Simulation summary

r²SCAN gives Pd4BiAs2 in P4_2/mnm a unscreened plasma energy of free electrons of 3.26 eV, a least unscreened plasma energy over polarisations of 3.09 eV, a lowest plasmon of 17.01 eV, a plasmonic quality −ε1/ε2 at 633 nm of 0.28, a sunlight absorbed by an opaque piece of 38 % and a daylight through a 10 nm film of 24 %.

r²SCAN predicts that Y8NSe3S3 in R-3m has a permittivity at 633 nm (ε1) of -5.5 and a permittivity at 633 nm (ε2) of 10.

r²SCAN+U gives Co3(PO4)4 in P2_1/c an other spins edge below the valence band top of 0.01 eV and an other spins edge above the conduction band bottom of 0.75 eV.

r²SCAN predicts that Zr4AlSi in I422 has a resistivity times mean free path along worst axis of 15.9 ×10⁻¹⁶ Ω m².

r²SCAN+rVV10 predicts that CsAmTe2 in R-3m has a band centre from the Fermi level (filled shells, Te 5s) of -10.25 eV, an electrons per atom (filled shells, Te 5p) of 4.6 and a band centre from the Fermi level (filled shells, Te 5p) of -1.70 eV.

r²SCAN+rVV10 gives Tb7MnI12 in R-3 an elastic constant (C11) of 45.2 GPa, an elastic constant (C12) of 13.4 GPa, an elastic constant (C13) of 12.4 GPa, an elastic constant (C33) of 34.8 GPa, an elastic constant (C44) of 15.3 GPa and an elastic constant (C14) of 3.5 GPa.

r²SCAN+rVV10 shifted to the HSE06 gap gives Te6O11Cl2 in Cmcm a refractive index at 589 nm (along a) of 2.30, a refractive index at 589 nm (along b) of 2.36 and a refractive index at 589 nm (along c) of 2.26.

r²SCAN predicts that Sc2CoGaC in P4/mmm has a field gradient Vzz (C) of -0.65 ×10²¹ V/m² and a field gradient's asymmetry (C) of 0.37.

r²SCAN+rVV10 predicts that KAg2YCl6 in R3 has a mean Bader basin volume (K) of 20.6 Å³, a mean Bader basin volume (Ag) of 19.9 Å³, a mean Bader basin volume (Y) of 14.1 Å³ and a mean Bader basin volume (Cl) of 31.4 Å³.

r²SCAN gives Hf2GeSb in P6_3/mmc a states at the Fermi level of 0.52 per eV per atom.

r²SCAN gives Mg5NiZn4 in P4/mmm an electrons per atom (filled shells, Ni 3d) of 9.1, a band centre from the Fermi level (filled shells, Ni 3d) of -1.57 eV, an electrons per atom (filled shells, Zn 3d) of 10 and a band centre from the Fermi level (filled shells, Zn 3d) of -7.72 eV.

r²SCAN+U gives Rb5Ce2F12 in C2/m a nearest neighbours (Ce–F) of 2.26 Å and a nearest neighbours (Rb–F) of 2.71 Å.

r²SCAN+rVV10 predicts that Cs2LaPuSe4 in P2/m has a mean Bader basin volume (Cs) of 38.7 Å³, a mean Bader basin volume (La) of 22.4 Å³, a mean Bader basin volume (Pu) of 22.3 Å³ and a mean Bader basin volume (Se) of 39.0 Å³.

r²SCAN gives Mn3Pt12In in P4/mmm a states at Fermi level with spin-orbit coupling of 0.76 per eV per atom.

r²SCAN gives ZrNiAl2 in R-3m an interband ε2 (3 eV) of 14 and an interband ε2 (5 eV) of 11.

r²SCAN+rVV10 predicts that CsMnS2 in C2/c has an electrons per atom (filled shells, Cs 5p) of 6.0, a band centre from the valence band top (filled shells, Cs 5p) of -8.17 eV, an electrons per atom (filled shells, Mn 3d) of 5.4, a band centre from the valence band top (filled shells, Mn 3d) of -2.61 eV, an electrons per atom (filled shells, S 3p) of 4.9 and a band centre from the valence band top (filled shells, S 3p) of -2.53 eV.

r²SCAN predicts that La2NiIr3Sn4 in P-4m2 has a plasma frequency of 3.60 eV, a rms Fermi velocity of 4.47 ×10⁵ m/s, a resistivity times mean free path of 18.2 ×10⁻¹⁶ Ω m², a lowest plasma frequency of 1.94 eV, a highest plasma frequency of 4.19 eV and a resistivity times mean free path along best axis of 13.6 ×10⁻¹⁶ Ω m².

r²SCAN predicts that Hf3Ni2Au3 in P-62m has a nearest neighbours (Hf–Ni) of 2.66 Å and a nearest neighbours (Ni–Au) of 2.67 Å.

r²SCAN gives Ba2Sr3 in R-3m a volume of 60.9 Å³/atom.

HSE gives NbRhCuGa in F-43m a computed band gap of 0.51 eV.

r²SCAN+rVV10 shifted to the HSE06 gap gives CsTbTe2 in P6_3/mmc a refractive index at long wavelengths of 2.48, an electronic permittivity of 6.15, a refractive index at 589 nm of 2.77, a birefringence at long wavelengths of 0.107, a birefringence at 589 nm of 0.203 and an onset of direct absorption at 1 per μm of 2.77 eV.

r²SCAN+U gives potassium hexafluoromolybdate(III) in Fm-3m a volume of 18.4 Å³/atom.

r²SCAN+rVV10 gives RbTiIBr4 in C2/m an energy of formation of -1.41 eV/atom.

r²SCAN predicts that Mg6AgGa5 in Cmmm has an energy of formation of -0.13 eV/atom.

r²SCAN predicts that Ti2ON2 in P1 has an energy above hull of 66 meV/atom, a cohesive energy of 6.48 eV/atom and a density of 4.43 g/cm³.

r²SCAN+rVV10 gives Ba2CdP2 in Cmc2_1 an energy of formation of -1.09 eV/atom.

r²SCAN predicts that ErIr3B2 in P6/mmm (remark: metallic, and in good metals electrons carry most of the heat) has an electronic thermal conductivity by Wiedemann Franz at 300 K of 14 W/(m K), a bulk over shear modulus of 1.97, a longitudinal sound speed of 5.31 km/s, a transverse sound speed of 2.92 km/s, a mean sound speed of 3.25 km/s, a Debye temperature of 409 K and a minimum lattice thermal conductivity of 1.1 W/(m K).

r²SCAN gives Tl2AgRhF6 in Fm-3m a mean electron mass of 0.62 m_e.

r²SCAN+rVV10 gives barium tritelluride in P-42_1m a mean Bader basin volume (Ba) of 27.9 Å³ and a mean Bader basin volume (Te) of 37.4 Å³.

r²SCAN predicts that PrV2Al20 in Fd-3m has a permittivity at 633 nm (ε1) of -13 and a permittivity at 633 nm (ε2) of 25.

r²SCAN predicts that ScMoN2 in R-3m has an interband ε2 (3 eV) of 12 and an interband ε2 (5 eV) of 7.6.

HSE predicts that Li4AgCl5 in P3m1 has a computed least direct gap of 3.66 eV and a computed band gap with spin-orbit coupling of 3.62 eV.